Simulation summary

Q: What does r²SCAN give for V3Fe2 (space group P4/mmm)?
A: The electronic DOS at the Fermi energy is 0.79 per eV per atom.

Task: estimate the r²SCAN result for CaYSeS (space group R3m).
Answer: modulus of rigidity 47.4 GPa, modulus of elasticity 117 GPa, Poisson's ratio 0.23, theoretical density 4.28 g/cc, bulk modulus of elasticity 72.4 GPa and universal anisotropy factor A_U 0.84

Q: What does r²SCAN give for ZrTi (space group Pmma)?
A: The NN Ti–Ti separation is 2.99 angstrom and the nearest-neighbour Zr–Ti distance is 3.00 angstrom.

Task: estimate the r²SCAN result for Cs₃Yb(SO₄)₃ (space group Cc).
Answer: nearest-neighbour S–O distance 1.46 angstrom, nearest-neighbour Yb–O distance 2.19 angstrom and nearest-neighbour Cs–O distance 3.06 angstrom

Q: What does r2SCAN+rVV10 shifted to the HSE06 gap give for Cs₄SrH₆ (space group R3̄c)?
A: The direct absorption edge (α = 1 μm⁻¹) is 4.03 eV, the calculated optical absorption onset relative to E_g is 0.05 eV, the direct absorption edge (α = 10 μm⁻¹) is 4.27 eV, the optical absorption coefficient for vertical transitions at a wavelength of 589 nm is 0.00 per μm and the ideal PCE at 0.5 μm absorber thickness (direct transitions only) is 0.0 %.

Q: What does r²SCAN give for Y₂Pd₂Al (space group Immm)?
A: The average Bader volume of Y is 16.4 Å^3, the average Bader volume of Pd is 27.2 Å^3 and the average Bader volume of Al is 17.3 Å^3.

Task: estimate the r2SCAN+rVV10 result for C24H24CuN6O8S2 (space group P-1).
Answer: C44 11.0 GPa, C55 20.1 GPa, C66 9.2 GPa, C14 2.1 GPa, C15 -6.1 GPa and C16 -2.9 GPa

Q: What does r²SCAN give for Mg₃Zn₁₃ (space group Amm2)?
A: The electronic DOS at the Fermi energy is 0.30 per eV per atom.

Q: What does r²SCAN give for CaNb₂F₁₁ (space group Ibam)?
A: The Ca-3d N(E_F) per eV per Ca atom is 0.005, the Nb-4d N(E_F) per eV per Nb atom is 0.43 and the F-2p N(E_F) per eV per F atom is 0.023.

Task: estimate the r²SCAN result for Zr₆GaP₂ (space group P6̄2m).
Answer: modulus of rigidity 75.1 GPa, modulus of elasticity 190 GPa, Poisson's ratio 0.26, theoretical density 6.47 g/cc, bulk modulus of elasticity 133 GPa and universal anisotropy factor A_U 0.09

Task: estimate the r²SCAN result for PuB4 (space group P4/mbm).
Answer: fraction of incident sunlight absorbed by an opaque specimen 50 %, daylight transmission at 10 nm thickness 29 %, width of the hyperbolic region 0.00 eV and mean ε2 over 800–2500 nm (interband only, no Drude term) 26

Q: What does r2SCAN+rVV10 shifted to the HSE06 gap give for Eu₂HI₂F (space group P4̄m2)?
A: The static refractive index n(0) is 2.03, the high-frequency dielectric constant ε_∞ is 4.11, the real part of the complex refractive index at 589 nm is 2.11, the static electronic birefringence is 0.044, the double refraction for 589 nm light is 0.045 and the Abbe number is 15.

Task: estimate the r²SCAN result for Mg₂CoRuSb₂ (space group Ibam).
Answer: heat of formation -0.27 eV/atom

Q: What does r2SCAN shifted to the HSE06 gap give for Na2CuHgF6 (space group P21/c)?
A: The static refractive index n(0) is 1.53, the high-frequency dielectric constant ε_∞ is 2.34, the real part of the complex refractive index at 589 nm is 1.55, the static electronic birefringence is 0.044, the double refraction for 589 nm light is 0.047 and the Abbe number is 43.

Task: estimate the r²SCAN result for CaHf₄Pd₅ (space group P4/mmm).
Answer: mean net atomic charge of Ca from Bader analysis 1.33 e, mean net atomic charge of Hf from Bader analysis 1.63 e and mean net atomic charge of Pd from Bader analysis -1.57 e

Task: estimate the r²SCAN result for MgCdS₂ (space group P4/mmm).
Answer: nearest-neighbour Cd–S distance 2.67 angstrom and nearest-neighbour Mg–S distance 2.67 angstrom

Task: estimate the r2SCAN+rVV10 result for C₈H₁₂Cu₂O₈P₂ (space group P2₁/c).
Answer: number of 3d electrons per copper atom in filled states 9.2, occupied Cu 3d band centre relative to the VBM -2.19 eV, number of 1s electrons per hydrogen atom in filled states 0.6, occupied H 1s band centre relative to the VBM -5.96 eV, number of 2p electrons per carbon atom in filled states 3.0 and occupied C 2p band centre relative to the VBM -4.53 eV

Task: estimate the r²SCAN result for Zr₂Nb₃Ru (space group P6₃/mmc).
Answer: plasma frequency ω_p 3.20 eV, v_F,rms 3.60 ×10⁵ m/s, bulk resistivity × electron mean free path 18.6 ×10⁻¹⁶ Ω m², plasma frequency along the direction where it is lowest 2.88 eV, maximum plasma frequency 3.35 eV and electrical resistivity times electron mean free path (ρ·λ) for transport along the best axis 17.2 ×10⁻¹⁶ Ω m²

Q: What does r²SCAN give for Ca₂IrAuC (space group P4/mmm)?
A: The K_0 is 86 GPa.

Task: estimate the r2SCAN+U result for Cu5FeO8 (space group F-43m).
Answer: energy separation between the spin-up and spin-down valence band maxima 0.40 eV and opposite-spin conduction band edge above the CBM 1.91 eV

Q: What does r2SCAN+U give for Li₂NiCoF₆ (space group R3)?
A: The energy above the ground-state hull is 14 meV per atom and the theoretical density is 4.00 g/cc.

Task: estimate the r2SCAN+rVV10 result for Cs₂CuAuBr₂Cl₄ (space group I4/mmm).
Answer: mean net atomic charge of Cs from Bader analysis 0.87 e, mean net atomic charge of Cu from Bader analysis 0.72 e, mean net atomic charge of Au from Bader analysis 0.73 e, mean net atomic charge of Br from Bader analysis -0.58 e and mean net atomic charge of Cl from Bader analysis -0.50 e

Q: What does r²SCAN give for Fe₃AuO (space group Cmcm)?
A: The volume magnetization μ_0M is 1.80 T and the electron spin polarisation at ε_F is -40 %.

Q: What does r²SCAN give for SrGeO₃ (space group P2₁2₁2₁)?
A: The mean net atomic charge of Sr from Bader analysis is 1.67 e, the mean net atomic charge of Ge from Bader analysis is 2.40 e and the mean net atomic charge of O from Bader analysis is -1.36 e.